Computed values

HSE06 run on diamond cubic Si (Fd-3m, #227), sulfur on a lattice site neighboring carbon on a lattice site, total spin moment of 1 μB in the +1 charge state and 0 μB in the 0 charge state (remark: such energies were too low in their lab check) finished: vertical photoluminescence energy for electron capture at charge +1 = 0.61 eV, vertical absorption energy for exciting an electron from the defect at charge 0 to the conduction band = 0.83 eV, E_em for hole capture at q = 0 (vertical, if radiative) = 0.31 eV, vertical optical ionization energy, hole to the valence band, initial charge state +1 = 0.53 eV
DD-r2SCAN run on beta-Ga2O3, hydrogen interstitial neighboring a carbon-on-oxygen substitution, at the O site with 3 Ga neighbors (average distance 1.91 Å), spin moment 1 μB in the +2 charge state and 0 μB in the +1 charge state, with the +1 charge state in a metastable structure (remark: it has rearranged away from the named sites; one charge is never the lowest (negative U); such values missed their lab check) finished: vertical photoluminescence energy for electron capture at charge +2 = 0.65 eV, vertical absorption energy for exciting an electron from the defect at charge +1 to the conduction band = 4.42 eV
DD-r2SCAN run on monoclinic HfO2, hydrogen interstitial neighboring an indium-on-hafnium substitution, total spin moment of 0 μB in the 0 charge state and 1 μB in the -1 charge state (remark: one charge is never the lowest (negative U); the host also self-traps holes; such values missed their lab check) finished: E_em for hole capture at q = -1 (vertical, if radiative) = 5.01 eV
HSE06 run on 4H-SiC (P63mc), F on C's site next to a vacancy of C, on the quasi-cubic site of C and the quasi-cubic site of C, net spin 0 μB at charge +1 and 1 μB at charge 0, in a metastable form at charge +1 (remark: such energies were too low in their lab check) finished: vertical photoluminescence energy for electron capture at charge +1 = 0.59 eV, vertical absorption energy for exciting an electron from the defect at charge 0 to the conduction band = 1.74 eV, E_em for hole capture at q = 0 (vertical, if radiative) = 1.40 eV, vertical optical ionization energy, hole to the valence band, initial charge state +1 = 2.55 eV
HISS run on α-Al2O3 (R-3c, #167), vacant oxygen site neighboring a lanthanum-on-aluminum substitution, total spin moment of 1 μB in the +3 charge state and 0 μB in the +2 charge state (remark: such values missed their lab check) finished: vertical photoluminescence energy for electron capture at charge +3 = 6.94 eV, vertical optical ionization energy, hole to the valence band, initial charge state +3 = 2.50 eV
HSE06 run on monoclinic indium gallium zinc oxide (InGaZnO4) (P2/m, #10), fluorine interstitial neighboring a fluorine-on-oxygen substitution, cation-ordered cell, O site with 2 Ga + 2 Zn neighbours and average bond length 1.99 Å, M = 1 μB at charge +1, M = 0 μB at charge 0 (remark: such energies were too low in their lab check) finished: vertical photoluminescence energy for electron capture at charge +1 = 0.93 eV, vertical optical ionization energy, hole to the valence band, initial charge state +1 = 2.09 eV
HISS run on hexagonal La2O3, iron-on-lanthanum substitution, total spin moment of 4 μB in the -1 charge state and 3 μB in the -2 charge state (remark: it has rearranged away from the named sites; a lower electronic state was found; the host also self-traps holes; such values missed their lab check) finished: E_em for hole capture at q = -2 (vertical, if radiative) = 3.35 eV
HSE06 run on wurtzite AlN (P63mc), Mo on Al's site, net spin 3 μB at charge 0 and 4 μB at charge -1, in a metastable form at charge 0 (remark: such energies were too low in their lab check) finished: vertical photoluminescence energy for electron capture at charge 0 = 0.59 eV, vertical absorption energy for exciting an electron from the defect at charge -1 to the conduction band = 2.02 eV, E_em for hole capture at q = -1 (vertical, if radiative) = 3.57 eV, vertical optical ionization energy, hole to the valence band, initial charge state 0 = 5.00 eV
DD-r2SCAN run on c-BN, titanium-on-boron substitution, total spin moment of 1 μB in the 0 charge state and 2 μB in the -1 charge state (remark: such values missed their lab check) finished: vertical photoluminescence energy for electron capture at charge 0 = 0.44 eV, vertical absorption energy for exciting an electron from the defect at charge -1 to the conduction band = 1.44 eV, E_em for hole capture at q = -1 (vertical, if radiative) = 5.24 eV, vertical optical ionization energy, hole to the valence band, initial charge state 0 = 6.24 eV
HSE06 run on baddeleyite (ZrO2), selenium-on-oxygen substitution, at the O site with 3 Zr neighbors (average distance 2.09 Å), spin moment 1 μB in the +3 charge state and 0 μB in the +2 charge state (remark: it has rearranged away from the named sites; one charge is never the lowest (negative U); such energies were too low in their lab check) finished: vertical photoluminescence energy for electron capture at charge +3 = 2.88 eV, vertical absorption energy for exciting an electron from the defect at charge +2 to the conduction band = 4.86 eV
DD-r2SCAN run on zincblende GaAs (F-43m, #216), fluorine-on-arsenic substitution, total spin moment of 0 μB in the +2 charge state and 1 μB in the +1 charge state (remark: one charge is never the lowest (negative U); such values missed their lab check) finished: vertical photoluminescence energy for electron capture at charge +2 = 0.26 eV, vertical absorption energy for exciting an electron from the defect at charge +1 to the conduction band = 1.18 eV, E_em for hole capture at q = +1 (vertical, if radiative) = 0.17 eV, vertical optical ionization energy, hole to the valence band, initial charge state +2 = 1.08 eV
HISS run on bixbyite In2O3 (Ia-3, #206), cobalt-on-indium substitution, at the In site with 6 O neighbors (average distance 2.18 Å), spin moment 3 μB in the +1 charge state and 4 μB in the 0 charge state, with the +1 charge state in a metastable structure (remark: such values missed their lab check) finished: vertical photoluminescence energy for electron capture at charge +1 = 1.76 eV
DD-r2SCAN run on ordered Hf0.5Zr0.5O2 (Pc, #7), hydrogen interstitial neighboring a tantalum-on-hafnium substitution, total spin moment of 1 μB in the -1 charge state and 0 μB in the -2 charge state, with a metastable structure in the -1 charge state (remark: a lower electronic state was found; the host also self-traps holes; such values missed their lab check) finished: E_em for hole capture at q = -2 (vertical, if radiative) = 3.95 eV
HSE06 run on B4 ZnO, vacant zinc site neighboring a gallium-on-zinc substitution, total spin moment of 2 μB in the +1 charge state and 1 μB in the 0 charge state (remark: such energies were too low in their lab check) finished: vertical photoluminescence energy for electron capture at charge +1 = 1.35 eV, vertical optical ionization energy, hole to the valence band, initial charge state +1 = 1.19 eV
HSE06 run on α-quartz SiO2 (P3_221, #154), vacant silicon site neighboring a phosphorus-on-silicon substitution, total spin moment of 1 μB in the 0 charge state and 0 μB in the -1 charge state, with a metastable structure in the -1 charge state (remark: such energies were too low in their lab check) finished: vertical photoluminescence energy for electron capture at charge 0 = 1.09 eV, vertical absorption energy for exciting an electron from the defect at charge -1 to the conduction band = 5.49 eV, E_em for hole capture at q = -1 (vertical, if radiative) = 2.34 eV, vertical optical ionization energy, hole to the valence band, initial charge state 0 = 6.73 eV
r2SCAN run on hexagonal GaN, vacant gallium site neighboring a beryllium-on-gallium substitution, total spin moment of 1 μB in the +1 charge state and 0 μB in the 0 charge state, with a metastable structure in the 0 charge state (remark: the same atoms are lower as another defect; a lower electronic state was found; such energies were too low in their lab check) finished: vertical photoluminescence energy for electron capture at charge +1 = 0.62 eV, vertical absorption energy for exciting an electron from the defect at charge 0 to the conduction band = 1.74 eV, E_em for hole capture at q = 0 (vertical, if radiative) = 0.62 eV, vertical optical ionization energy, hole to the valence band, initial charge state +1 = 1.75 eV